DFT results

Formula, Symmetry, System, Theory, "Near-Fermi-level density of states (DOS, window half-width ≈ 0.4 eV) [states/eV per atom]"
Mg5Pd4Ni, P4/mmm, "Pt substituting for Pd (next to 8 Mg, 1 Ni and 5 Pd), 1 in 16", DFT-r2SCAN, 0.329
SrLaTi2O6 (strontium lanthanum titanium oxide), "Pmn21, no. 31", "substitutional H impurity at the O site (site 3 of 4), site fraction 1/24", DFT-HSE06, 0.256
intermetallic TaW5Mo3, "P-1, no. 2", "neutral Mo-site vacancy (site 3 of 4), 36-atom supercell", DFT-HSE06, 0.397
LaNiGeN, "P4/nmm, no. 129", "neutral La-site vacancy, 32-atom supercell", DFT (LDA), 0.451
RuB2 (ruthenium boride), "Pmmn, no. 59", "substitutional Al impurity at the Ru site, site fraction 1/8", DFT-HSE06, 0.171
Hf2VC3 (hafnium vanadium carbide), "I4/mmm, no. 139", "substitutional P impurity at the C site (next to 2 Hf and 4 V), site fraction 1/15", DFT-HSE06, 0.211
intermetallic TaCoAl5, "P4/mmm, no. 123", "neutral Ta-site vacancy, 28-atom supercell", SCAN+rVV10, 0.378
Zr3TiSb2As2, "P3m1, no. 156", "neutral Sb-on-Ti antisite defect, 32-atom supercell", DFT-r2SCAN, 0.395